{"compound": "NaKHgTe", "space_group": "F-43m, #216", "method": "mBJ", "CBM effective mass [m0]": 0.37}
{"compound": "Li3Ti3Ir3Sn2Si", "space_group": "Imm2", "method": "RPA@r2SCAN", "enthalpy of mixing ΔH_mix from the F-43m end members LiTiIrSn and LiTiIrSi [meV/atom]": 6.166}
{"compound": "Rb2LiAlF6", "space_group": "P-3m1", "method": "r2SCAN", "remark": "without LO-TO splitting", "highest-frequency Γ mode without LO–TO splitting [1/cm]": 708}
{"compound": "BiSb3Se6", "space_group": "Pm, #6", "method": "PET-OMAD-S+D3(BJ) (machine-learned potential)", "modulus of rigidity (Hill average) [GPa]": 23.86, "Hill-averaged Young's modulus [GPa]": 61.53, "VRH Poisson's ratio": 0.290}
{"compound": "Sc6P3TeSe2", "space_group": "C2/m, #12", "method": "r2SCAN", "ρ_calc [g/cm3]": 4.397, "mean NN distance [Å]": 2.648, "unit cell dimension a [Å]": 6.640, "cell parameter along the b axis [Å]": 11.49, "lattice parameter c [Å]": 6.786, "cell angle beta (conventional cell) [°]": 109.1}
{"compound": "C6Br4O6Ru2", "space_group": "C2/m, #12", "system": "under an applied pressure of 1 GPa", "method": "r2SCAN+rVV10", "cell volume per atom [Å³/atom]": 17.8}
{"compound": "BaPt2Zn4", "space_group": "I4/mmm, #139", "method": "LDA", "near-Fermi-level density of states (DOS, window half-width ≈ 0.2 eV) [states/eV per atom]": 0.402}
{"compound": "Ba3SiO", "space_group": "Imma, #74", "method": "r2SCAN+D4", "remark": "doubtful: it includes the strain energy of another functional's geometry", "heat of formation [eV per atom]": -1.43}
{"compound": "PtAlSn", "space_group": "F-43m, #216", "method": "HSE06", "near-Fermi-level density of states (DOS, window half-width ≈ 0.2 eV) [states/eV per atom]": 0.292, "Fermi-surface average of vF [10⁵ m/s]": 11.34, "modulus of rigidity (Hill average) [GPa]": 38.96, "Hill-averaged Young's modulus [GPa]": 106.5, "elastic stiffness constant C11 [GPa]": 178.0, "elastic stiffness constant C12 [GPa]": 110.4}
{"compound": "BeCu2SnTe4", "space_group": "I-4", "system": "-1.6% uniaxial strain along [100]", "method": "MACE-MPA-0 (machine-learned potential)", "remark": "without LO-TO splitting", "highest-frequency Γ mode without LO–TO splitting [1/cm]": 440}
{"compound": "SrCa2N2", "space_group": "P-3m1, #164", "method": "r2SCAN", "CBM effective mass [m0]": 0.28}
{"compound": "Ba2SrCaS4", "space_group": "P2/m, #10", "method": "sX-LDA", "calculated band gap [eV]": 2.54}
{"compound": "NiAg2", "space_group": "I4/mmm, #139", "method": "AM05", "remark": "without LO-TO splitting", "highest-frequency Γ mode without LO–TO splitting [1/cm]": 218}
{"compound": "MgLaPt2P2", "space_group": "P-3m1, #164", "method": "N12", "remark": "without LO-TO splitting", "highest-frequency Γ mode without LO–TO splitting [1/cm]": 318}
{"compound": "FeCo2Pt", "space_group": "P4/mmm, #123", "method": "HISS", "remark": "doubtful: it relaxed to a cell whose proportions differ from the given one's by over 8%", "cell volume per atom [Å³/atom]": 13.1}
{"compound": "Cd3ZnSe3Te", "space_group": "Pm, #6", "method": "r2SCAN", "harmonic mean of the directional hole effective masses [m0]": 0.269}